Calculated properties

Ge-doped tetragonal ZrO2 (P42/nmc) with 6.25% of the cation sites substituted, on a (001) polar-phase template at 0% epitaxial strain, in its own energetically favored orientation, one Zr30Ge2O64 quasirandom configuration by HSE06 on r²SCAN+rVV10 geometries (remark: not checked against measurements) -> calculated band gap Eg (counting any defect levels) 5.91 eV